DFT results

r2SCAN gives Ca4RhAu (space group P4/mmm) an orbital-resolved DOS at EF for Ca 3d (eV⁻¹ per Ca atom) of 0.23, an orbital-resolved DOS at EF for Rh 4d (eV⁻¹ per Rh atom) of 0.13 and an orbital-resolved DOS at EF for Au 5d (eV⁻¹ per Au atom) of 0.013.

r2SCAN predicts that SrAg11Zn (space group C2/m) has a real part of the dielectric constant at a wavelength of 633 nm of -18 and an imaginary permittivity ε″ at 633 nm of 6.9.

r2SCAN gives AgHfSi2O7 (space group C2) a Vzz(Ag) of -12.4 ×10²¹ V/m², an Ag quadrupolar asymmetry parameter ηQ of 0.19, a Vzz(Hf) of 19.6 ×10²¹ V/m², a Hf quadrupolar asymmetry parameter ηQ of 0.19, an absolute value of the nuclear quadrupole coupling constant of hafnium of 1597 MHz and a highest zero-field quadrupole resonance frequency of the Hf nuclei of 341 MHz.

r2SCAN gives Y2NiSb (space group Amm2) an absorptive part of the interband relative permittivity at 3 eV of 7.8 and an absorptive part of the interband relative permittivity at 5 eV of 9.3.